DFT results

Compound; Symmetry; Functional; Remark; me* [m_0]
CsRbN3I; P4212; r2SCAN+D3(BJ); -; 0.72
sodium hexafluorotantalate (NaTaF6); Fm-3m; PBEsol+D3(BJ)-ATM; doubtful; 7.09
Po3Se4S2; P1; optB86b-vdW; doubtful; 0.21
RaCd2As2; P-3m1; MGGAC; -; 0.10
CsK2Tl2H5; C2/m; DFT-r2SCAN; -; 0.47
Sr4S3O; C2/m; r2SCAN+rVV10; -; 0.65
KNa2As; Fm-3m; DFT-HSE06; -; 0.11
Mg2Cd3Se2S3; Cm; DFT-r2SCAN; -; 0.19
BaSr2Cd2O5; C2/m; PBEsol+D3; -; 0.29
Sc3BrCl2I6; Cm; HSE06+D3(BJ); -; 2.71
Ca2ZnO3; Immm; DFT-r2SCAN; -; 0.37
K2PdO3; C2/m; SOGGA11; -; 3.34
Li2ReBr6; R-3; optB86b-vdW; "not the ground state; doubtful"; 1.64
BaBiSe3; C2/m; DFT (LDA); -; 0.16
NaLa2CsTe4; P2/m; DFT-r2SCAN; doubtful; 0.58
RbNaAsH; P3m1; DFT-r2SCAN; -; 0.25
Ga3AlNP3; Pmm2; SCAN+rVV10; -; 0.19
Ba2CN2O; R-3m; MS1; -; 0.90
ScAsO3; R3m; TM; -; 0.97
strontium carbonate (SrCO3); R3m; DFT-r2SCAN; -; 0.88
CsRbSn2Br6; R32; DFT-r2SCAN; -; 0.25
Bi4SOSe2Cl4; Cm; HSE06+D3(BJ); -; 0.70
Na3Bi2SbTe6; C2/m; TASK; -; 0.20
Sr2Sn; Fm-3m; GLLB-SC; -; 0.49
CsRbK2BeAs2; R3m; LDA+SOC; -; 0.25
Na2YBiTe4; P2/m; DFT (LDA); doubtful; 0.18
LaAlSb2S6; R3m; MS1; -; 0.40
Fr2NaTlF6; Fm-3m; LDA+SOC; -; 0.55
KRbCdSnCl6; R3; DFT-r2SCAN; -; 0.43
MgBeGe2As4; I-4; DFT-r2SCAN; -; 0.21
Na2LiPO4; I-42m; DFT-PBEsol; -; 0.53
SnB2O3F2; P31m; vdW-DF2; -; 1.11